Simulation summary

* AlCr8Nb2Hf (space group R3m): r2SCAN meta-GGA per-atom electron population of the occupied Hf(5d) states 3.2, centre of gravity of the occupied Hf 5d states with respect to the Fermi energy -1.93 eV, per-atom electron population of the occupied Nb(4d) states 4.2, centre of gravity of the occupied Nb 4d states with respect to the Fermi energy -2.22 eV, per-atom electron population of the occupied Cr(3d) states 5.2, centre of gravity of the occupied Cr 3d states with respect to the Fermi energy -1.88 eV
* Ni7Sc3B2 (space group R-3m): r2SCAN meta-GGA per-atom electron population of the occupied Sc(3d) states 1.9, centre of gravity of the occupied Sc 3d states with respect to the Fermi energy -2.48 eV, per-atom electron population of the occupied Ni(3d) states 8.8, centre of gravity of the occupied Ni 3d states with respect to the Fermi energy -2.54 eV, per-atom electron population of the occupied B(2p) states 2.8, centre of gravity of the occupied B 2p states with respect to the Fermi energy -4.68 eV
* WYO4Cl (space group C2/m): r2SCAN meta-GGA per-atom electron population of the occupied Y(4d) states 1.1, DOS-weighted average of E − E_VBM over occupied Y 4d states -3.18 eV, per-atom electron population of the occupied W(5d) states 3.1, DOS-weighted average of E − E_VBM over occupied W 5d states -4.50 eV, per-atom electron population of the occupied O(2p) states 4.8, DOS-weighted average of E − E_VBM over occupied O 2p states -2.95 eV
* C10H24Br3HgN (space group P-1): r²SCAN+rVV10 per-atom electron population of the occupied C(2p) states 3.1, DOS-weighted average of E − E_VBM over occupied C 2p states -4.55 eV, per-atom electron population of the occupied Br(4p) states 5.6, DOS-weighted average of E − E_VBM over occupied Br 4p states -0.98 eV